HfNiP [Pnma, orthorhombic] (r2SCAN-optimized geometry with lattice parameters b < a < c) was studied in PBEsol, where its average Fermi velocity equals 2.93 ×10⁵ m/s.
Within r2SCAN + SOC, Li₇Ge₂ [Cmmm, orthorhombic] (geometry optimized at the r²SCAN level, axis convention c < a < b) is found to have an average Fermi velocity of 6.16 ×10⁵ m/s.
Within r2SCAN, Zr₅Sb₄ [P6₃/mcm, hexagonal] (r2SCAN-relaxed structure) is found to have an average Fermi velocity of 3.79 ×10⁵ m/s.
Within PBEsol, Pt₅GaP [P4/mmm, tetragonal] (r2SCAN-relaxed structure) (remark: the lattice has imaginary phonons at 295 K in one or more functionals) is found to have an average Fermi velocity of 6.33 ×10⁵ m/s.